Computed values

AuCu2 (I41/amd), (001) surface, 11.5 Å film / r2SCAN+rVV10+SOC / surface energy: 1.52 J/m2
(010)-oriented Fe₂O₆SrZr surface (Pmn2₁), 11.0 Å film / DFT-PBEsol (remark: not the ground state) / surface energy: 0.85 J/m2
LuNbO4 (C2/m), (001) surface, 20.2 Å film / HISS+SOC (remark: doubtful: it includes the strain energy of another functional's geometry) / surface energy: 1.13 J/m2
(010)-oriented Al₂Ga₂InSb₅ surface (Cm), 4.4 Å film / DFT-HSE06 / surface energy: 0.44 J/m2
Mn3Rh (Pm-3m), (111) surface, 4.1 Å film / PET-OMat-S (machine-learned potential) / surface energy: 2.21 J/m2
(001)-oriented rutile-type F₂Pd surface, 8.7 Å film / DFT-PBEsol / surface energy: 0.62 J/m2
Co3Si (Pmmn), (100) surface, 7.9 Å film / DFT-HSE06 (remark: doubtful: it includes the strain energy of another functional's geometry) / surface energy: 1.00 J/m2
(101̄0)-oriented CrGeZr surface (P6̄2m), 5.8 Å film / PET-OMat-S (machine-learned potential) / surface energy: 2.03 J/m2